Simulation summary

Q: What does DFT-LDA give for SbGa3N3As (No. 156)?
A: The electronic density of states near the Fermi level (within about 0.2 eV) is 0.243 states/eV per atom.

Task: estimate the rev-vdW-DF2 result for HfZrTiS6 (No. 8) (remark: doubtful: it includes the strain energy of another functional's geometry).
Answer: formation energy -1.68 eV atom⁻¹

Task: estimate the EAM (force field) result for ZrNiCuAl (No. 216) (-0.75% (001) biaxial strain) (remark: without LO-TO splitting).
Answer: highest optical phonon frequency at Γ 243 cm^-1

Q: What does r²SCAN+D3(BJ) give for SnMoS4 (Amm2)?
A: The theoretical density is 4.518 g cm⁻³, the mean NN distance is 2.450 Å, the lattice parameter along the a axis is 3.382 Å, the lattice constant b is 12.12 Å, the c-axis length is 6.151 Å and the Sn-site bond length averaged over the 6 nearest neighbours is 2.625 Å.